First-principles data

crystal  symmetry  system  theory  remark  result
HfSiC2  P63mc  +1.6% biaxial strain in the (0001) plane, other dimensions held  PBE  -  total energy per atom referenced to zero strain 6.728 meV per atom; average in-plane stress (tensile positive) 5.545 GPa
Al$_2$B$_2$N$_3$P  P3m1, No. 156  lattice parameters set to Ga$_2$B$_2$N$_3$P values  PBEsol  -  theoretical direct band gap 1.042 eV
MoTe$_2$  -  2D sheet, -1% in-plane biaxial strain  PBE  -  ionization energy 4.8 eV
CrSe$_2$  -  2D sheet, ΔL/L$_0$ = +4% along the in-plane direction orthogonal to a shortest lattice vector, other dimensions clamped  PBE  -  mean NN distance 2.496 Å; thickness between the outermost atoms 2.918 Å; shortest bond length from Se to its first coordination sphere 2.496 Å; first-shell Se bond distance (max.) 2.520 Å
GaNaSSe  -  2D sheet  BLYP  doubtful  electron work function 5.2 eV
B$_5$N$_3$Sb$_2$  R3m, No. 160  -  LDA  -  near-Fermi-level density of states (DOS, window half-width ≈ 0.2 eV) 0.168 states/eV per atom
Li4V3GaO8  C2/m  -  PBE+U  -  largest local magnetic moment (spin contribution) 1.860 μ_B
CoMnO$_8$W$_2$  P2, No. 3  -0.75% uniaxial deformation along [001]  PBEsol  -  net magnetization 0.6 μ_B/atom